Calculated properties

With r²SCAN, we obtain for orthorhombic Sc4BiSe3 [Cmmm] a volume of 22.0 Å³ per atom. With LDA, we obtain for Mo3S4Te2 [P-3m1] (remark: doubtful: it includes the strain energy of another functional's geometry) a formation energy of -0.58 eV per atom. Calculations on trigonal Rh2Ga2Sn [P-3m1] with r²SCAN yield an elastic constant C33 of 259.9 GPa, an elastic constant C44 of 27.30 GPa, a Poisson's ratio (Hill average) of 0.360, a longitudinal speed of sound in a polycrystal of 4.698 km/s, a transverse speed of sound in a polycrystal of 2.198 km/s and an elastic Debye temperature of 286.9 K. Calculations on monoclinic InGaAlSb3 [Cm] ([001] axis strained by +3%, remaining dimensions unchanged) with PBEsol yield an energy relative to the unstrained cell of 6.210 meV/atom and a uniaxial stress, positive in tension of 2.127 GPa. With mBJ, we obtain for GeO2 [Ama2] a mean electron effective mass of 0.66 electron masses. Calculations on MoAu3Te4 [P-43m] with BLYP yield a net magnetic moment of 0.01 μB per atom. Calculations on tetragonal Mo3GeSi5 [I4mm] (+1% biaxial strain parallel to (110)) with r²SCAN yield a lattice constant a of 3.234 Å, a lattice constant c of 23.90 Å, a density of 6.655 g/cm³, a mean distance to the nearest neighbour of 2.603 Å, a shortest distance from Mo to its first shell of neighbours of 2.606 Å and a longest distance from Mo to its first shell of neighbours of 2.803 Å. With HSE06, we obtain for monoclinic GdYO4 [C2/m] (C2/m atomic arrangement with 64% mixed pairs) a net magnetic moment of 1.17 μB per atom. Calculations on tetragonal Cd4MnSe4Te [I-4] with PBEsol+U yield a largest spin moment on one atom of 4.543 μB. Calculations on hexagonal WVS2Se2 [P-6m2] with rVV10 (remark: without LO-TO splitting) yield a highest zone-center phonon frequency of 385 cm⁻¹. With PBEsol, we obtain for monoclinic dimolybdenum trisulfide [P2_1/m] (+0.75% biaxial strain parallel to (001)) (remark: doubtful: the average over energy may be far from the value at the Fermi level itself, and can even change the other way) a density of states within about 0.2 eV of the Fermi level of 0.427 states/eV per atom. With PET-OMat-S (machine-learned potential), we obtain for tetragonal VMo2SiN2 [P4mm] a lowest optical phonon at the zone centre (negative if imaginary) of -77.68 cm⁻¹. With PBEsol, we obtain for tetragonal Ba2Mg3Sb2O2 [I4/mmm] a volume of 22.3 Å³ per atom. Calculations on cubic Mg2Ru2O7 [Fd-3m] with r²SCAN yield a calculated band gap of 0.00 eV. Calculations on orthorhombic Nb2Cu5Al [Pmmm] with PBEsol yield a density of states within about 0.2 eV of the Fermi level of 1.359 states/eV per atom. Calculations on tetragonal Bi2AsSeCl [I-4m2] with TPSS yield a density of states within about 0.2 eV of the Fermi level of 0.094 states/eV per atom.